Within r2SCAN, Zr substituting for Hf (3-fold site) in Hf4Bi2SbP [P-3m1] (25% Zr) is found to have a unit-cell parameter a of 3.971 Å, a cell length c of 13.63 Å, a ⟨d⟩ from the doped site to its 3 NNs of 2.633 Å and a change in cell volume per atom of 1.017 %.
Within HSE06, Br2Cl4Rb2Ti [I4/mmm, #139] is found to have a unit-cell parameter a of 7.317 Å, a cell length c of 10.42 Å, a density of 3.099 g/cm3, an average nearest-neighbor distance of 2.670 Å and a minimum interatomic distance of 2.332 Å.
As2Fr4Hg [C2/m, #12] was studied in HSE06, where its unit-cell parameter a equals 11.17 Å, its unit cell dimension b equals 6.450 Å, its cell length c equals 10.55 Å, its density equals 5.799 g/cm3, its average nearest-neighbor distance equals 3.222 Å and its average As nearest-neighbor distance equals 2.501 Å.
Within r2SCAN, a Fe_Cu center in stannite copper cadmium germanium selenide (1/8 substitution) is found to have a unit-cell parameter a of 5.782 Å, a cell length c of 11.13 Å, a ⟨d⟩ from the doped site to its 4 NNs of 2.428 Å and a change in cell volume per atom of 0.689 %.